Calculated properties

We ran DFT (PBEsol) on ZrMnCoSn (F-43m) and found that its D(E) averaged from about 0.2 eV below to about 0.2 eV above EF is 0.315 states/eV per atom, its mean magnitude of the group velocity on the Fermi surface is 1.529 10⁵ m/s, its Voigt–Reuss–Hill shear modulus is 94.61 GPa, its polycrystalline Young's modulus (Hill) is 241.9 GPa, its elastic modulus C11 is 310.8 GPa and its elastic modulus C12 is 117.4 GPa. We ran PBEsol+SOC on cubic Laves phase EuRh2 (under biaxial strain of -2.4% in the (001) plane) and found that its D(E) averaged from about 0.2 eV below to about 0.2 eV above EF is 2.421 states/eV per atom, its largest on-site spin moment is 6.357 Bohr magnetons and its maximum absolute local orbital moment is 0.652 Bohr magnetons. We ran DFT (PBEsol) on MgGa6Al (P4/mmm) (at 7.5 GPa) and found that its D(E) averaged from about 0.2 eV below to about 0.2 eV above EF is 0.353 states/eV per atom. We ran hybrid DFT (HSE06) on Ta5W3 (Im-3m) and found that its D(E) averaged from about 0.2 eV below to about 0.2 eV above EF is 0.822 states/eV per atom. We ran DFT (r2SCAN) on CoPt4Zn (P4/mmm, no. 123) and found that its D(E) averaged from about 0.2 eV below to about 0.2 eV above EF is 0.595 states/eV per atom, its spin polarization around the Fermi energy is -39.72 %, its largest on-site spin moment is 2.247 Bohr magnetons and its orbital magnetic moment μL of the most magnetic species is 0.060 Bohr magnetons. We ran DFT (PBEsol) on B2C2La3N2 (C2/m, no. 12) ((100)-plane biaxial strain: +1%, cell clamped out of plane) and found that its D(E) averaged from about 0.2 eV below to about 0.2 eV above EF is 0.227 states/eV per atom, its strain energy per atom is 1.937 meV/atom and its average in-plane stress (tensile positive) is 2.131 GPa. When Mo2Pt2Ta3Ti (I4mm, no. 107) is calculated with mBEEF, the D(E) averaged from about 0.2 eV below to about 0.2 eV above EF is 0.703 states/eV per atom. We ran vdW-DF-cx on N4TaZr4 (I4/m, no. 87) (under biaxial strain of +2% in the (001) plane) and found that its D(E) averaged from about 0.2 eV below to about 0.2 eV above EF is 0.369 states/eV per atom. When Cu7Sn3 (C2/m, no. 12) is calculated with DFT (LDA), the D(E) averaged from about 0.2 eV below to about 0.2 eV above EF is 0.304 states/eV per atom. We ran DFT (LDA) on NiAs-type SeTi (P6_3/mmc, no. 194) (at p = 3 GPa) and found that its D(E) averaged from about 0.2 eV below to about 0.2 eV above EF is 0.521 states/eV per atom and its mean magnitude of the group velocity on the Fermi surface is 2.550 10⁵ m/s. We ran WC on BaLaTi2O6 (P4/mmm) (at 20 GPa) and found that its D(E) averaged from about 0.2 eV below to about 0.2 eV above EF is 0.234 states/eV per atom. We ran LAK on 1T-S2Ta and found that its D(E) averaged from about 0.2 eV below to about 0.2 eV above EF is 0.487 states/eV per atom and its mean magnitude of the group velocity on the Fermi surface is 5.489 10⁵ m/s. We ran OFR2 on ordered Ta2Al0.5Ga0.5 (Cmmm, no. 65) and found that its D(E) averaged from about 0.2 eV below to about 0.2 eV above EF is 0.870 states/eV per atom. When A7 P (R-3m, no. 166) (+1% uniaxial deformation along [1-100], cell otherwise fixed) is calculated with DFT (r2SCAN), the D(E) averaged from about 0.2 eV below to about 0.2 eV above EF is 0.126 states/eV per atom. When rutile VO2 (P42/mnm) (-0.75% uniaxial strain along [110]) is calculated with MN15-L, the D(E) averaged from about 0.2 eV below to about 0.2 eV above EF is 0.417 states/eV per atom, the spin polarization around the Fermi energy is 100 % and the largest on-site spin moment is 1.261 Bohr magnetons. We ran TM on Ag3Pd2Sn (C2) (at 7.5 GPa) and found that its D(E) averaged from about 0.2 eV below to about 0.2 eV above EF is 0.335 states/eV per atom.